Calculated properties

crystal & space group & system & method & remark & surface energy [J/m2] \\
\hline
LiPd6Pb & P63/mmc & (20-21) face & r²SCAN & - & 1.2 \\
VCr2C2 & Cmcm & (131) surface & r2SCAN+rVV10 & - & 2.8 \\
Ti3Co2 & P4/mmm & (001) face & r²SCAN & - & 1.8 \\
Ti6Ga2N & P4/mmm & (112) face & r²SCAN & - & 2.0 \\
Mn3Ni5 & Cmmm & (001) face & r²SCAN & - & 2.4 \\
Ba2CuWO6 & I4/mmm & (101) face & r²SCAN & - & 0.9 \\
trichromium silicide (Cr3Si) & Pm-3n & (211) face, spin-restricted & r²SCAN & - & 3.2 \\
CrP2O7 & P21 & (12-1) surface & r2SCAN+rVV10 & may be polar & 1.0 \\
ThNi5Si3 & Cmcm & (130) face, spin-restricted & r²SCAN & - & 1.9 \\
Nd2MgSe4 & Fd-3m & (111) face & r2SCAN+rVV10 & - & 0.7 \\
ordered MgTe0.8Se0.2 & P3m1 & (10-10) face & r2SCAN+rVV10 & - & 0.4 \\
AgZnGaSe3 & Cm & (112) face & r2SCAN+rVV10 & - & 0.5 \\
Ga3AlP4 & P-43m & (100) surface & r²SCAN & - & 1.2 \\
Ca2ScO3 & Immm & (001) face & r2SCAN+rVV10 & - & 1.0 \\
Zr6NiGa2 & P-62m & (10-11) face & r²SCAN & - & 1.9 \\
GdNi5 & P6/mmm & (21-31) face & r²SCAN & - & 2.1 \\
AgAsSe & Pnma & (010) surface & r²SCAN & - & 0.3 \\
ZnAlON & Pca21 & (010) face & r²SCAN & - & 1.1 \\
Y3CoRh & P21/m & (001) face & r²SCAN & - & 1.1 \\
SrGaSn & P63/mmc & (10-13) face & r²SCAN & - & 0.7 \\
palmierite-type strontium orthophosphate & - & (0001) face & r²SCAN & - & 0.6 \\
Li2MgF4 & P4122 & (001) surface & r²SCAN & - & 0.7 \\
KLuZnTe3 & Cmcm & (041) surface & r2SCAN+rVV10 & - & 0.4 \\
Cs10SbAsS8Cl4 & Imm2 & (110) face & r²SCAN & - & 0.2 \\